Calculated properties

compound & system & functional & remark & film piezoelectric modulus d33,f under substrate clamping, along c [pm/V] \\
\hline
polar orthorhombic (space group No. 29) Hf0.5Zr0.5O2 co-substituted with Al (12.5% of cation sites) and Ce (6.25% of cation sites) plus compensating O-site vacancies (3.12% of O sites) & stress-free, one quasi-random Hf13Zr13Al4Ce2O62 cell, single domain, axis 1 the long one and 3 along the polarization as counted from fluorite & r²SCAN+rVV10 & not checked against measurements & -6.18 \\